When ordered Ga0.4Al0.6N (#139) (under 2 GPa) is calculated with DFT-r2SCAN, the volume strain εV is -0.740 %. We ran DFT-r2SCAN on Ca3PbS4 (#123) (under 4 GPa) and found that its volume strain εV is -5.697 %. We ran DFT-r2SCAN on GaBAs2 (#115) (under 9 GPa) and found that its volume strain εV is -7.467 %. We ran r2SCAN+D3(BJ) on β-TiBr3 (#193) (under 2 GPa) and found that its volume strain εV is -8.911 %.